r2SCAN meta-GGA predicts that CuPtO2 in #53 has a calculated direct gap Eg^dir of 1.00 eV. HSE06 hybrid DFT gives Rb2UHfSe6 in #225 a calculated bandgap of 0.00 eV. r2SCAN+U gives Cs3Ni2F10 in #47 a ρ of 3.47 g/cc, an energy relative to the most stable decomposition products of 120 meV/atom and an electronic DOS g(EF) of 0.05 per eV per atom. HSE06 hybrid DFT predicts that Na2Zn6O7 in #174 has a calculated bandgap of 2.69 eV. r2SCAN meta-GGA predicts that NiFeO(PO4) in #62 has a formation energy per atom of -1.93 eV atom⁻¹. r2SCAN meta-GGA predicts that AgPdO3 in #65 has a mean atomic volume of 11.8 Å^3/atom. DFT (PBE) gives Ti3Nb3Sn2 in C2221 an incompressibility of 138 GPa. r2SCAN meta-GGA gives Rb2AuAlC6 in #25 a mean atomic volume of 21.6 Å^3/atom. r2SCAN+U predicts that LiMnRe3O12 in #146 has a formation energy per atom of -1.99 eV atom⁻¹. r2SCAN meta-GGA predicts that Hf3Mo3Ir2 in #155 has a formation energy per atom of -0.38 eV atom⁻¹. As measured, TeO3 (R-3c) has a formation enthalpy of -348 kJ/mol (298 K). r2SCAN meta-GGA gives tellurium(VI) oxide in #182 a formation energy per atom of -0.86 eV atom⁻¹. r2SCAN+U+rVV10 gives FeCrBr4 in #14 a ρ of 4.57 g/cc. r2SCAN meta-GGA gives LiAgO in #139 a formation energy per atom of -1.12 eV atom⁻¹. r2SCAN meta-GGA gives caesium triborate in #9 a max. thickness-shear k² of 11.0 %, a max. clamped-film piezoelectric constant e31,f of 0.40 C/m2 and a max. harvester FoM e31,f²/ε of 2.5 GPa. DFT (PBE) gives K3TaS4 in #217 a ρ of 2.91 g/cc, an energy relative to the most stable decomposition products of 35 meV/atom and an E_coh of 4.13 eV atom⁻¹. r2SCAN meta-GGA gives Cu3Au3Ge in R-3m a mean atomic volume of 15.2 Å^3/atom.